Computed values

Calculations on FrNdSe2 (R-3m) with r2SCAN+rVV10 shifted to the HSE06 gap (remark: 4f levels left out) yield a photon energy hν at the 1 per micron onset of direct absorption of 3.08 eV, a theoretical absorption onset relative to the band gap of 0.52 eV, a photon energy hν at the 10 per micron onset of direct absorption of 3.22 eV, an α_dir(589 nm) of 0.00 per μm and a η_max of an ideal 0.5 μm thick solar cell (direct transitions only) of 2.9 %.

With r2SCAN+rVV10 shifted to the HSE06 gap, we obtain for NaLi2ICl6 (P1) a photon energy hν at the 1 per micron onset of direct absorption of 3.31 eV, a theoretical absorption onset relative to the band gap of 0.17 eV, a photon energy hν at the 10 per micron onset of direct absorption of 3.74 eV, an α_dir(589 nm) of 0.00 per μm and a η_max of an ideal 0.5 μm thick solar cell (direct transitions only) of 2.1 %.

With r2SCAN shifted to the HSE06 gap, we obtain for Ga2SnO4 (Ama2) a photon energy hν at the 1 per micron onset of direct absorption of 4.22 eV, a theoretical absorption onset relative to the band gap of 0.05 eV, a photon energy hν at the 10 per micron onset of direct absorption of 4.35 eV, an α_dir(589 nm) of 0.00 per μm and a η_max of an ideal 0.5 μm thick solar cell (direct transitions only) of 0.0 %.

Calculations on Mg30ZnMnO32 (P4/mmm) with r2SCAN+U shifted to the HSE06 gap yield a photon energy hν at the 1 per micron onset of direct absorption of 5.91 eV, a theoretical absorption onset relative to the band gap of 1.71 eV, a photon energy hν at the 10 per micron onset of direct absorption of 6.69 eV, an α_dir(589 nm) of 0.00 per μm and a η_max of an ideal 0.5 μm thick solar cell (direct transitions only) of 0.0 %.

Calculations on LiYbAlF6 (P-31c) with r2SCAN shifted to the HSE06 gap yield a photon energy hν at the 1 per micron onset of direct absorption of 5.00 eV, a theoretical absorption onset relative to the band gap of 2.04 eV, a photon energy hν at the 10 per micron onset of direct absorption of 5.74 eV, an α_dir(589 nm) of 0.00 per μm and a η_max of an ideal 0.5 μm thick solar cell (direct transitions only) of 0.4 %.

Calculations on Na7O2I3 (I4/mmm) with r2SCAN shifted to the HSE06 gap yield a photon energy hν at the 1 per micron onset of direct absorption of 3.61 eV, a theoretical absorption onset relative to the band gap of 0.06 eV, a photon energy hν at the 10 per micron onset of direct absorption of 5.09 eV, an α_dir(589 nm) of 0.00 per μm and a η_max of an ideal 0.5 μm thick solar cell (direct transitions only) of 0.8 %.

With r2SCAN+rVV10 shifted to the HSE06 gap, we obtain for C20H18Cl4N8Pd2 (P-1) a photon energy hν at the 1 per micron onset of direct absorption of 4.00 eV, a theoretical absorption onset relative to the band gap of 0.11 eV, a photon energy hν at the 10 per micron onset of direct absorption of 5.19 eV, an α_dir(589 nm) of 0.00 per μm and a η_max of an ideal 0.5 μm thick solar cell (direct transitions only) of 0.0 %.

With r2SCAN+U shifted to the HSE06 gap, we obtain for BaFe4O7 (P63/m) a photon energy hν at the 1 per micron onset of direct absorption of 3.80 eV, a theoretical absorption onset relative to the band gap of 0.51 eV, a photon energy hν at the 10 per micron onset of direct absorption of 3.90 eV, an α_dir(589 nm) of 0.00 per μm and a η_max of an ideal 0.5 μm thick solar cell (direct transitions only) of 0.3 %.

Calculations on SrCoIO6 (P312) with r2SCAN shifted to the HSE06 gap yield a photon energy hν at the 1 per micron onset of direct absorption of 4.44 eV, a theoretical absorption onset relative to the band gap of 0.26 eV, a photon energy hν at the 10 per micron onset of direct absorption of 4.62 eV, an α_dir(589 nm) of 0.00 per μm and a η_max of an ideal 0.5 μm thick solar cell (direct transitions only) of 0.0 %.

Calculations on rhombohedral CoZrF6 with r2SCAN+U shifted to the HSE06 gap yield a photon energy hν at the 1 per micron onset of direct absorption of 6.01 eV, a theoretical absorption onset relative to the band gap of 0.90 eV, a photon energy hν at the 10 per micron onset of direct absorption of 6.23 eV, an α_dir(589 nm) of 0.00 per μm and a η_max of an ideal 0.5 μm thick solar cell (direct transitions only) of 0.0 %.

With r2SCAN+U shifted to the HSE06 gap, we obtain for RbIn2CrF6 (Pnnm) a photon energy hν at the 1 per micron onset of direct absorption of 4.02 eV, a theoretical absorption onset relative to the band gap of 0.23 eV, a photon energy hν at the 10 per micron onset of direct absorption of 4.89 eV, an α_dir(589 nm) of 0.00 per μm and a η_max of an ideal 0.5 μm thick solar cell (direct transitions only) of 0.0 %.

With r2SCAN+rVV10 shifted to the HSE06 gap, we obtain for C11H9CuN2O6P (P-1) a photon energy hν at the 1 per micron onset of direct absorption of 4.13 eV, a theoretical absorption onset relative to the band gap of 0.50 eV, a photon energy hν at the 10 per micron onset of direct absorption of 4.41 eV, an α_dir(589 nm) of 0.00 per μm and a η_max of an ideal 0.5 μm thick solar cell (direct transitions only) of 0.2 %.

Calculations on ZnBeSi2N4 (I-4) with r2SCAN shifted to the HSE06 gap yield a photon energy hν at the 1 per micron onset of direct absorption of 5.56 eV, a theoretical absorption onset relative to the band gap of 0.78 eV, a photon energy hν at the 10 per micron onset of direct absorption of 6.05 eV, an α_dir(589 nm) of 0.00 per μm and a η_max of an ideal 0.5 μm thick solar cell (direct transitions only) of 0.0 %.

With r2SCAN shifted to the HSE06 gap, we obtain for M'-TmTaO4 (remark: 4f levels left out) a photon energy hν at the 1 per micron onset of direct absorption of 6.13 eV, a theoretical absorption onset relative to the band gap of 0.41 eV, a photon energy hν at the 10 per micron onset of direct absorption of 6.35 eV, an α_dir(589 nm) of 0.00 per μm and a η_max of an ideal 0.5 μm thick solar cell (direct transitions only) of 0.0 %.

Calculations on Ba4InNbO8 (Cmmm) with r2SCAN shifted to the HSE06 gap yield a photon energy hν at the 1 per micron onset of direct absorption of 4.92 eV, a theoretical absorption onset relative to the band gap of 0.32 eV, a photon energy hν at the 10 per micron onset of direct absorption of 5.14 eV, an α_dir(589 nm) of 0.00 per μm and a η_max of an ideal 0.5 μm thick solar cell (direct transitions only) of 0.0 %.

With r2SCAN shifted to the HSE06 gap, we obtain for Yb4OCl6 (P6_3mc) a photon energy hν at the 1 per micron onset of direct absorption of 3.67 eV, a theoretical absorption onset relative to the band gap of 0.66 eV, a photon energy hν at the 10 per micron onset of direct absorption of 3.80 eV, an α_dir(589 nm) of 0.00 per μm and a η_max of an ideal 0.5 μm thick solar cell (direct transitions only) of 1.1 %.

Calculations on Tl4YCl7 (C2/m) with r2SCAN+rVV10 shifted to the HSE06 gap yield a photon energy hν at the 1 per micron onset of direct absorption of 4.27 eV, a theoretical absorption onset relative to the band gap of 0.38 eV, a photon energy hν at the 10 per micron onset of direct absorption of 4.42 eV, an α_dir(589 nm) of 0.00 per μm and a η_max of an ideal 0.5 μm thick solar cell (direct transitions only) of 0.0 %.

With r2SCAN+rVV10 shifted to the HSE06 gap, we obtain for C14H24Cl2N4O10 (P-1) a photon energy hν at the 1 per micron onset of direct absorption of 5.24 eV, a theoretical absorption onset relative to the band gap of 0.01 eV, a photon energy hν at the 10 per micron onset of direct absorption of 5.25 eV, an α_dir(589 nm) of 0.00 per μm and a η_max of an ideal 0.5 μm thick solar cell (direct transitions only) of 0.0 %.

Calculations on SrSbO2I (Cmcm) with r2SCAN shifted to the HSE06 gap yield a photon energy hν at the 1 per micron onset of direct absorption of 4.27 eV, a theoretical absorption onset relative to the band gap of 0.68 eV, a photon energy hν at the 10 per micron onset of direct absorption of 4.82 eV, an α_dir(589 nm) of 0.00 per μm and a η_max of an ideal 0.5 μm thick solar cell (direct transitions only) of 0.0 %.

Calculations on RbY(SO4)2 (P2/c) with r2SCAN shifted to the HSE06 gap yield a photon energy hν at the 1 per micron onset of direct absorption of 7.93 eV, a theoretical absorption onset relative to the band gap of 0.08 eV, a photon energy hν at the 10 per micron onset of direct absorption of 8.00 eV, an α_dir(589 nm) of 0.00 per μm and a η_max of an ideal 0.5 μm thick solar cell (direct transitions only) of 0.0 %.

Calculations on KLiAg2Cl4 (I222) with r2SCAN+rVV10 shifted to the HSE06 gap yield a photon energy hν at the 1 per micron onset of direct absorption of 3.96 eV, a theoretical absorption onset relative to the band gap of 1.24 eV, a photon energy hν at the 10 per micron onset of direct absorption of 4.70 eV, an α_dir(589 nm) of 0.00 per μm and a η_max of an ideal 0.5 μm thick solar cell (direct transitions only) of 0.1 %.

Calculations on Sr2AcPaO6 (P2_1/c) with r2SCAN shifted to the HSE06 gap + SOC yield a photon energy hν at the 1 per micron onset of direct absorption of 5.61 eV, a theoretical absorption onset relative to the band gap of 0.71 eV, a photon energy hν at the 10 per micron onset of direct absorption of 6.54 eV, an α_dir(589 nm) of 0.00 per μm and a η_max of an ideal 0.5 μm thick solar cell (direct transitions only) of 0.0 %.

Calculations on Rb2TlErF6 (P21/c) with r2SCAN shifted to the HSE06 gap (remark: 4f levels left out) yield a photon energy hν at the 1 per micron onset of direct absorption of 6.40 eV, a theoretical absorption onset relative to the band gap of 0.01 eV, a photon energy hν at the 10 per micron onset of direct absorption of 6.51 eV, an α_dir(589 nm) of 0.00 per μm and a η_max of an ideal 0.5 μm thick solar cell (direct transitions only) of 0.0 %.

With r2SCAN shifted to the HSE06 gap, we obtain for Ca2BiScO6 (P2_1/c) a photon energy hν at the 1 per micron onset of direct absorption of 4.16 eV, a theoretical absorption onset relative to the band gap of 0.43 eV, a photon energy hν at the 10 per micron onset of direct absorption of 4.31 eV, an α_dir(589 nm) of 0.00 per μm and a η_max of an ideal 0.5 μm thick solar cell (direct transitions only) of 0.0 %.